3R beta-CuCNS (space group R3m), ruthenium replacing copper (RuCu), 1/8 substitution; HSE; calculated width of the largest electronic gap close to E_F 1.960 eV; calculated energy separation between the highest filled and lowest empty states 1.960 eV; total spin magnetic moment of the cell 3 μ_B; maximum local spin moment 1.764 μ_B [experiment: CuCNS (β, R3m): optical gap = 3.6 eV (p-type, absorption edge at 345 nm, diffuse reflectance)]
hexagonal Cd1 Pb1 Se2 (space group P6₃mc), tin replacing lead (SnPb), 1/8 substitution; r²SCAN; cell parameter a 4.239 Å; c-axis length 15.70 Å; ⟨d⟩ from the doped site to its 3 NNs 2.770 Å; relative change in mean atomic volume -0.255 %
In2Ga2S3Se3 (space group Cm), neutral S interstitial, 30-atom cell, from the pure elements; PET-MAD-S 1.6+D3(BJ) (machine-learned potential); E_f 1.3 eV
rhombohedral Cu2 Ga1 Pd1 Sc4 (space group R3̄m), neutral copper-on-palladium antisite (CuPd), 32-site supercell; r²SCAN; electronic density of states near the Fermi level (within about 0.4 eV) 0.668 states/eV per atom
Au2In (space group I4/mcm), (101) surface, 9.1 Å film; HSE; WF 4.5 eV
hexagonal Co3 Nb2 Ru1(101̄0) slab (space group P6₃/mmc), 12.4 Å thick film; HSE; total magnetic moment per atom 1.0 μ_B/atom
rhombohedral Cd1 Se7 Zn6 (space group R3m), neutral zinc vacancy (VZn) (site 5 of 6), 42-atom supercell, elemental reference states; DFT-LDA (remark: doubtful: it includes the strain energy of another functional's geometry); E_f 3.5 eV
orthorhombic In2 P1 Sb1 (space group Ima2), neutral indium vacancy (VIn) (next to 1 P and 3 Sb), 32-site supercell; r²SCAN; mean outward displacement of first-shell atoms from the defect site -0.412 Å; largest host-atom relaxation distance 0.724 Å
tetragonal Mg1 Ni1 Pt2(100) slab (space group I4/mmm), 5.9 Å thick film; HSE; total magnetic moment per atom 0.4 μ_B/atom
La9AlSn2 (space group P4/mmm), neutral Al-on-La antisite (site 1 of 4), 24-atom cell, from the pure elements; BLYP (remark: doubtful: it includes the strain energy of another functional's geometry); E_f -0.7 eV
orthorhombic Ir1 Mo1 Si1 (space group Pnma), neutral iridium vacancy (VIr), 24-atom supercell, elemental reference states; HSE (remark: doubtful: it includes the strain energy of another functional's geometry); E_f 2.6 eV
hexagonal Pd6 Sb3 Y2(101̄0) slab (space group P6̄2m), 13.1 Å thick film; r²SCAN (remark: doubtful: the cells may differ in a second way, such as a distortion that only some of them made, so their differences needn't come from the stated change); γ_surf 0.8 J m⁻²